Calculated properties

When Mo2V (C2/m) is calculated with r2SCAN, the formation energy per atom is -0.13 eV atom⁻¹. When Al8CoFeMn2 (I4/mmm) is calculated with AM05, the formation energy per atom is -0.33 eV atom⁻¹. We ran PET-OMat-S (machine-learned potential) on NaRbSb2Zn2 (P-3m1) and found that its formation energy per atom is -0.33 eV atom⁻¹. When F6Rb3Zn (P-1) is calculated with HSE06, the formation energy per atom is -2.35 eV atom⁻¹. When Cd4SSe2Te (Pmm2) is calculated with mBEEF (remark: doubtful: it includes the strain energy of another functional's geometry), the formation energy per atom is -0.65 eV atom⁻¹. We ran HSE06 on As2CaMgNa2 (P-4m2) and found that its formation energy per atom is -0.77 eV atom⁻¹. We ran SevenNet-l3i5 (machine-learned potential) on FeLa2Ru3 (R-3m) and found that its formation energy per atom is -0.09 eV atom⁻¹. We ran r2SCAN+rVV10 on Al8HgPt3 (Pm-3m) and found that its formation energy per atom is -0.70 eV atom⁻¹. When InSnTe3 (P-31m) is calculated with rVV10, the formation energy per atom is -0.15 eV atom⁻¹. We ran r2SCAN on Ge5Si3 (P-43m) and found that its formation energy per atom is 0.01 eV atom⁻¹. When IrNi2Sr2 (Immm) is calculated with r2SCAN, the formation energy per atom is -0.13 eV atom⁻¹. We ran HSE06 on La2Zn3 (P-3m1) (remark: doubtful: it includes the strain energy of another functional's geometry) and found that its formation energy per atom is -0.19 eV atom⁻¹. When MgNbRh2 (P4/mmm) is calculated with PBEsol, the formation energy per atom is -0.47 eV atom⁻¹. We ran PBEsol on Ca3Hg2P4 (C2/m) and found that its formation energy per atom is -0.74 eV atom⁻¹. We ran PET-MAD-S 1.6 (machine-learned potential) on AlTi3 (P6_3/mmc) and found that its formation energy per atom is -0.32 eV atom⁻¹. Measurements on AlTi3 (P63/mmc) find a formation enthalpy of -100.4 kJ/mol (300 K). When CaPt2Zr2 (I4/mmm) is calculated with PBEsol, the formation energy per atom is -0.81 eV atom⁻¹. When C2O4Pb (C2/c) is calculated with rVV10, the formation energy per atom is -1.35 eV atom⁻¹. In experiments on C2O4Pb (P-1), the formation enthalpy is -851.4 kJ/mol (298 K). We ran SG4 on NaRhS2 (P-3m1) and found that its formation energy per atom is -0.76 eV atom⁻¹. When Nb3ReS8 (R3m) is calculated with LDA, the formation energy per atom is -1.18 eV atom⁻¹. We ran MACE-MPA-0 (machine-learned potential) on N6Ta4VZr (P-6) and found that its formation energy per atom is -1.03 eV atom⁻¹. We ran PBEsol on TiWPt6 (P-6m2) and found that its formation energy per atom is -0.57 eV atom⁻¹. When C4HfNb2Ta (P3m1) is calculated with PET-OMat-S (machine-learned potential), the formation energy per atom is -0.21 eV atom⁻¹. When AlAu2InTe4 (I-4) is calculated with r2SCAN+SOC (remark: doubtful: it includes the strain energy of another functional's geometry), the formation energy per atom is -0.30 eV atom⁻¹. When GeO4Zr (I4_1/amd) is calculated with r2SCAN+rVV10 (remark: doubtful: it includes the strain energy of another functional's geometry), the formation energy per atom is -2.85 eV atom⁻¹.